{"compound": "ordered Zr0.5Hf0.5O2", "space_group": "P-4m2", "system": "point defect Y_Zr, Y doping level: 12.5%", "method": "DFT (PBE)", "lattice constant a [Å]": 3.632, "lattice constant c [Å]": 5.253, "mean distance from the doped site to its 4 nearest neighbours [Å]": 2.243, "change in volume per atom [%]": 0.989}